crystal & space group & case & functional & remark & result \\
\hline
GeScInTe$_{4}$ & #119 & - & PBEsol & - & density of states within about 0.2 eV of the Fermi energy 0.372 states/eV per atom \\
2H-Ge & - & -0.75% (0001) biaxial strain & SevenNet-l3i5 (machine-learned potential) & - & energy relative to the unstrained structure 0.851 meV atom⁻¹; avg. in-plane stress (+ = tension) -0.759 GPa \\
TiTa2NbO8 & Immm & - & MACE-MPA-0 (machine-learned potential) & - & average volume per atom 11.8 Å3/atom \\
NbHf$_{2}$CN$_{2}$ & #107 & - & PBEsol & - & ΔE$_{f}$ -1.46 eV per atom \\
PtCrK$_{4}$F$_{12}$ & #166 & +1% (0001) biaxial strain & r2SCAN & - & magnetic moment 0.11 Bohr magnetons per atom \\
ZnMg$_{3}$S$_{4}$ & #221 & -2.25% (001) biaxial strain & PBEsol & doubtful & lowest zone-center optical phonon frequency (negative if imaginary) -47.53 cm^-1 \\
C15 Bi$_{2}$K & - & - & TPSS & - & average volume per atom 36.6 Å3/atom \\
WMoTe$_{4}$ & #187 & - & rVV10 & - & C$_{33}$ 50.29 GPa; C$_{44}$ 16.77 GPa; ν$_{VRH}$ 0.222 \\